We ran HSE12 on the (001) surface of CoCr2Te4 (C2/m) (11.6 Å film) and found that its density of states within about 0.2 eV of the Fermi energy is 0.256 states/eV per atom, its spin polarization near E_F is 75.19 % and its largest local spin magnetic moment μ_spin is 3.688 μ_B.
When tetragonal CrMn2Si (P4/mmm) is calculated with WC, the density of states within about 0.2 eV of the Fermi energy is 0.690 states/eV per atom and the ⟨v_F⟩ is 2.614 10⁵ m/s.
When the (100) surface of tetragonal Au4Cu (I4/m) (thickness t = 9.6 Å) is calculated with DFT (PBEsol), the density of states within about 0.2 eV of the Fermi energy is 0.304 states/eV per atom.
We ran MS0 on the (100) surface of LuPb2 (I4/mmm) (7.7 Å film) and found that its density of states within about 0.2 eV of the Fermi energy is 1.020 states/eV per atom.